DFT results

DFT (r2SCAN) predicts that O_i near the o-HfO2(100)/a-SiO2 interface (0.1 Å into the orthorhombic HfO2 from interface 1, bonded to 4 Hf at charge +1, bonded to 3 Hf at charge -2) (remark: one site in one model; shallow levels aren't counted; the defect moves or rebonds away from this site; its depth differs with its charge) has a stable charge with the Fermi level at the VBM of orthorhombic HfO2 of 1 e and a stable charge with the Fermi level at the CBM of orthorhombic HfO2 of -2 e.